Calculated properties

triclinic ZnCl$_6$ [P-1, #2]
functional: r2SCAN+rVV10
distance between nearest chlorine atoms: 2.03 angstrom
nearest-neighbour Zn–Cl distance: 2.38 angstrom